Simulation summary

## Rb$_{2}$PbF$_{6}$ (Fm$\bar{3}$m)
DD-r²SCANH with spin-orbit coupling results
E$_{g}$^dir − E$_{g}$ (DD-r2SCANH): 0.00 eV

## ZnAl$_{2}$Te$_{4}$ (I$\bar{4}$2m)
DD-r²SCANH with spin-orbit coupling results
E$_{g}$^dir − E$_{g}$ (DD-r2SCANH): 0.05 eV

## NH$_{4}$I$_{7}$ (R3m)
DD-r²SCANH with spin-orbit coupling results
E$_{g}$^dir − E$_{g}$ (DD-r2SCANH): 0.00 eV

## SiPN$_{3}$ (C2/m)
DD-r²SCANH results
E$_{g}$^dir − E$_{g}$ (DD-r2SCANH): 0.64 eV

## Th(AsO4)Cl (C2/m)
DD-r²SCANH with spin-orbit coupling results
E$_{g}$^dir − E$_{g}$ (DD-r2SCANH): 0.00 eV

## CsLiCd$_{3}$O$_{4}$ (Cm)
DD-r²SCANH with spin-orbit coupling results
E$_{g}$^dir − E$_{g}$ (DD-r2SCANH): 0.01 eV

## NaBF$_{4}$ (I$\bar{4}$2m)
DD-r²SCANH results
E$_{g}$^dir − E$_{g}$ (DD-r2SCANH): 0.57 eV

## Mg$_{3}$(BO$_{3}$)F$_{3}$ (P6$_{3}$/m)
DD-r²SCANH results
E$_{g}$^dir − E$_{g}$ (DD-r2SCANH): 0.00 eV